Simulation summary

Crystal; Symmetry; Theory; Result
rhombohedral MgIn₂Te₄; #166; r2SCAN+rVV10; distance to the next valence band 0.00 eV
Mg30AlTiO32; P4/mmm; HSE06; sizes of the largest moments within atomic spheres (Ti) 1.75 μB
trigonal Rb₃V₅O₁₄; #157; r2SCAN; "elastic constant (C11) 132 GPa; elastic constant (C12) 70.3 GPa; elastic constant (C13) 21.6 GPa; elastic constant (C33) 26.0 GPa; elastic constant (C44) 17.4 GPa; elastic constant (C15) -1.0 GPa"
RuCuAl2; P4/mmm; r2SCAN; "plasma frequency 6.02 eV; rms Fermi velocity 7.24 ×10⁵ m/s; resistivity times mean free path 10.1 ×10⁻¹⁶ Ω m²; lowest plasma frequency 5.35 eV; highest plasma frequency 6.33 eV; resistivity times mean free path along best axis 9.16 ×10⁻¹⁶ Ω m²"
tetragonal ZnIn₂Sn; #123; r2SCAN; states at Fermi level with spin-orbit coupling 0.44 per eV per atom
Y6CoS4; Cmcm; r2SCAN; calculated band gap 0.0 eV
rhombohedral SrRhCu₂Ga₄; #166; r2SCAN; "width of hyperbolic range 0.55 eV; mean interband ε2 from 800 to 2500 nm 24"
orthorhombic CuSeO₃·2H₂O; #19; HSE06; calculated band gap 4.2 eV
orthorhombic WCoIr₂; #38; r2SCAN; states at the Fermi level 0.50 per eV per atom
tetragonal CuMg₃₀TiO₃₂; #123; r2SCAN+U; net magnetic moment 0.0 μB per atom
triclinic K₂HgZn₂H₆; #2; r2SCAN; "mean Bader basin volume (K) 22.7 Å³; mean Bader basin volume (Hg) 46.1 Å³; mean Bader basin volume (Zn) 16.9 Å³; mean Bader basin volume (H) 12.8 Å³"
hexagonal Sc₂Ni₄P₃; #189; r2SCAN; "mean Bader basin volume (Sc) 10.1 Å³; mean Bader basin volume (Ni) 11.8 Å³; mean Bader basin volume (P) 16.4 Å³"
orthorhombic Sc₆Fe₂Al; #71; r2SCAN; net magnetic moment 0.2 μB per atom
rhombohedral Ca₃SF₃; #148; r2SCAN shifted to the HSE06 gap; "refractive index at 589 nm (across c) 2.51; refractive index at 589 nm (along c) 3.06"
monoclinic Mn₂Pd₂Au₃; #12; r2SCAN; resistivity times mean free path along worst axis 24.7 ×10⁻¹⁶ Ω m²
tetragonal Sc₂ZrZnC; #123; r2SCAN; "absorption of a small sphere in water (400 to 700 nm) 13 μm²/μm³; absorption of a small sphere in water (700 to 1350 nm) 5.1 μm²/μm³"
BaGa2Te4; Cccm; r2SCAN+rVV10; mean electron effective mass 0.26 electron masses
hexagonal HfTiAl; #194; r2SCAN; states at the Fermi level 0.86 per eV per atom
hexagonal SrPtAs; #194; r2SCAN; "shear modulus 34.4 GPa; Young's modulus 90.4 GPa; Poisson ratio 0.31; density 8.36 g/cm³; hydrostatic bulk modulus 75.3 GPa; universal anisotropy index 0.47"
rhombohedral KNa₂BiCl₆; #146; r2SCAN shifted to the HSE06 gap + spin-orbit coupling; "refractive index at 589 nm (across c) 1.87; refractive index at 589 nm (along c) 1.85"
triclinic C₂₃H₄₅N₃O₃; #1; r2SCAN + spin-orbit coupling; "valence spin splitting 0.00 meV; conduction spin splitting 0.00 meV"
monoclinic La₃Ru₂Si₄; #12; r2SCAN; "elastic constant (C44) 38.7 GPa; elastic constant (C55) 45.3 GPa; elastic constant (C66) 60.3 GPa; elastic constant (C15) 12.3 GPa; elastic constant (C25) -1.6 GPa; elastic constant (C35) -9.6 GPa"
tetragonal K₄GeBr₆; #128; r2SCAN + spin-orbit coupling; "valence spin splitting 0.00 meV; valence spin splitting coefficient α 0.00 eV Å; conduction spin splitting 0.00 meV; conduction spin splitting coefficient α 0.00 eV Å"
orthorhombic Y₂(CO₃)₂(C₂O₄)·2H₂O; #63; r2SCAN+rVV10 shifted to the HSE06 gap; "refractive index at long wavelengths 1.56; electronic permittivity 2.43; refractive index at 589 nm 1.57; birefringence at long wavelengths 0.046; birefringence at 589 nm 0.050; Abbe number 57"
hexagonal AuNbS₂; #187; r2SCAN; "colour CIELAB (L*) 69; colour CIELAB (a*) 1; colour CIELAB (b*) 9; colour CIELAB (C*) 9"
monoclinic La₆As₂P₃Te; #12; r2SCAN+rVV10; "unscreened plasma energy of free electrons 2.78 eV; least unscreened plasma energy over polarisations 2.63 eV; lowest plasmon 0.84 eV; width of clear window above plasmon 0.36 eV; sunlight absorbed by an opaque piece 67 %; daylight through a 10 nm film 48 %"
monoclinic Y₂MgZn₄; #12; r2SCAN; volume 20 Å³ per atom
trigonal CoRuAsO₆; #163; r2SCAN+U shifted to the HSE06 gap; "refractive index at long wavelengths 2.57; electronic permittivity 6.62; refractive index at 589 nm 3.16; birefringence at long wavelengths 0.360; birefringence at 589 nm 0.731; onset of direct absorption at 1 per μm 1.99 eV"
Mn2FeAl3; P4/mmm; r2SCAN; mean interband ε2 from 800 to 2500 nm 37
YPt2Al; Pnma; r2SCAN; "reflectance (450 nm) 52 %; reflectance (550 nm) 54 %; reflectance (633 nm) 54 %; reflectance (650 nm) 53 %"
rhombohedral Ca₄CoO₆; #167; r2SCAN+U; "hole mass (in the ab plane) 7.0 m_e; hole mass (along c) 6.0 m_e"
tetragonal RhPt₂Cu₅; #139; r2SCAN; "plasma frequency 5.36 eV; rms Fermi velocity 4.13 ×10⁵ m/s; resistivity times mean free path 8.11 ×10⁻¹⁶ Ω m²; lowest plasma frequency 5.35 eV; highest plasma frequency 5.38 eV; resistivity times mean free path along best axis 8.08 ×10⁻¹⁶ Ω m²"